* Cs2TlWCl6 in Fm-3m: r²SCAN+U+rVV10 shifted to the HSE06 gap refractive index in the long-wavelength limit 1.92, optical permittivity ε_opt 3.70, refractive index at 589 nm 2.00, V_d 15, direct absorption onset at α = 1 μm⁻¹ 3.32 eV, calculated onset energy in excess of the band gap E_g 0.13 eV
* CuUI6 in C2: r²SCAN+rVV10 hole mass 12° off the ab-plane normal 3.6 m0, m*_h,b 7.6 m0, hole effective mass m_h* at 12° from [100] 15 m0